Computed values

Within HSE06@PBE, GeHfO4 in Cmmm is found to have a calculated energy gap of 3.17 eV.

Within DFT (PBE), graphite (C) in P63/mmc (remark: doubtful: it includes the strain energy of another functional's geometry) is found to have an E − E(diamond structure) of -121.7 meV per atom.

AuBO2 in R-3m was studied in MACE-MPA-0 (machine-learned potential), where its C11 equals 189.0 GPa, its C12 equals 510.0 GPa, its C13 equals 48.36 GPa, its C33 equals 191.6 GPa and its C44 equals -86.39 GPa.

KLuSn2O6 in Amm2 was studied in DFT (PBE), where its volume per atom equals 13.8 A^3/atom.

Within DFT (PBE), GaAlAs2 in Ima2 is found to have an E_f of -0.41 eV/atom.

Within PET-MAD-S 1.6 (machine-learned potential), hcp Li (+1% [11-20] uniaxial strain) is found to have a lowest Γ-point phonon frequency excluding acoustic modes (imaginary reported as negative) of 127.8 cm-1.

Within DFT (PBEsol), tetragonal SrC2 in I4/mmm (+3% uniaxial strain along [001]) is found to have a strain energy of 8.222 meV per atom and a σ (uniaxial, tension positive) of 4.629 GPa.

CdHgS2 in P-6m2 was studied in hybrid DFT (HSE06), where its calculated energy gap equals 0.89 eV.

Within DFT (PBE), WMo2ReS8 in P3m1 (+1% biaxial strain in the (0001) plane) is found to have an electronic DOS in a window of about ±0.4 eV centered on the Fermi energy of 0.259 states/eV per atom, a spin polarization near the Fermi level of 17.74 % and a highest spin moment of any atom of 0.383 Bohr magnetons.

MgAgAs-type HfNiSn was studied in PET-OMat-S+D3(BJ) (machine-learned potential), where its lowest Γ-point phonon frequency excluding acoustic modes (imaginary reported as negative) equals 175.6 cm-1.

Within PW91, an atomically thin sheet of Ga2SeS (uniaxial Δa/a0 = -1%, with a the shortest lattice vector) (remark: doubtful) is found to have a mh* (harmonic average over directions) of 2.354 mₑ.

3C-SiC (+0.75% (110) biaxial strain) was studied in GFN1-xTB (tight binding), where its strain energy equals 1.813 meV per atom and its mean in-plane stress σ∥ (positive = tensile) equals 3.410 GPa.

Within PBE0@PBE, KLaHf2O6 in Amm2 (at 8 GPa) is found to have a calculated min. direct gap of 6.196 eV.

Within rigid-ion Morse (force field), cuprite Cu2O (+4.5% (001) biaxial strain) is found to have a lowest Γ-point phonon frequency excluding acoustic modes (imaginary reported as negative) of -81.56 cm-1.

Within hybrid DFT (HSE06), ZnCd3S4 in P1 is found to have a calculated energy gap of 2.35 eV.

KLiH2O2 in Pm (-2% (100) biaxial strain) was studied in r2SCAN+rVV10, where its calculated energy gap equals 3.43 eV.

Ta2NbCo9 in P-3m1 (at a pressure of 7.5 GPa) was studied in DFT (PBEsol), where its volume per atom equals 11.2 A^3/atom.

A sheet of ZnBi2Te4 (+1.2% biaxial strain in its plane) was studied in revPBE, where its mh* (harmonic average over directions) equals 0.441 mₑ, its strain energy equals 1.470 meV per atom and its average in-plane stress (tensile positive) equals 1.016 N/m.

Within DFT (r2SCAN), HfCrN2 in P-6 (remark: not the ground state; doubtful) is found to have a volume per atom of 10.6 A^3/atom.

Within GW (G0W0 from PBEsol), Li2TaNbO6 in C2 (+2% [010] uniaxial strain) is found to have a calculated energy gap of 5.62 eV.

Mn3Ge in P63/mmc was studied in DFT (r2SCAN) (remark: doubtful), where its volume per atom equals 14.2 A^3/atom.

Within EAM (force field), WMoAl10 in P312 (-1.5% [11-20] uniaxial strain) is found to have a volume per atom of 16.9 A^3/atom.

RbTlBi2O4 in C2 (-1% [100] uniaxial strain) was studied in MACE-MPA-0 (machine-learned potential), where its strain energy equals 0.101 meV per atom and its σ (uniaxial, tension positive) equals -0.176 GPa.

Within DFT (PBE), TiReGe in P-62m (uniaxial ε_[11-20] = +2%, ε⊥ = 0) is found to have a calculated energy gap of 0.00 eV.